formula & symmetry & system & functional & remark & result \\
\hline
ScSbTe (010) & Pnma, no. 62 & 8.1 Å film & HSE & - & ionization potential 4.87 eV \\
Ta3Mo & Fm-3m, no. 225 & - & GGA-PBEsol & - & volume per atom 17.0 Å³ per atom \\
ZrGa2-type TiAl2 & - & Mo_Al (site 1 of 3), 1 in 24 & MACE-MPA-0 (machine-learned potential) & - & ΔE_sub 0.56 eV \\
Cs2Ga2As2O (110) & C2/m, no. 12 & 7.6 Å film & HISS+SOC & - & electron affinity 1.25 eV \\
NiSiO3 (nickel metasilicate) & C2/c, no. 15 & (001) surface plane, 9.7 Å film & GGA-PBEsol & doubtful: the cells may differ in a second way, such as a distortion that only some of them made, so their differences needn't come from the stated change & electron affinity 5.80 eV \\
La5NiTe2 & Pbam, no. 55 & - & HSEsol & - & near-Fermi-level density of states (DOS, window half-width ≈ 0.4 eV) 0.934 states/eV per atom \\
ZrBrCl & R3m, no. 160 & two-dimensional crystal, 2 layers & rVV10 & - & energy of cleavage 0.36 J m-2 \\
HgGeSb2 & I-42d, no. 122 & Si_Ge, 1 in 10 & BLYP & doubtful: it includes the strain energy of another functional's geometry & ΔE_sub 0.20 eV \\
Sn3TeSeS4 & - & two-dimensional crystal & PBEsol+D3(BJ) & doubtful & ionization potential 5.93 eV \\
Ni3Cu2Al (0001) & P-3m1, no. 164 & 18.5 Å film & r²SCAN & - & electron work function 4.96 eV \\
BaPtSn3 & I4mm & neutral Pt vacancy, 25-atom cell & TM & - & near-Fermi-level density of states (DOS, window half-width ≈ 0.4 eV) 0.374 states/eV per atom \\
SrAg2Te2 (10-11) & P-3m1, no. 164 & 7.1 Å film & HSE & - & calculated direct band gap 2.116 eV \\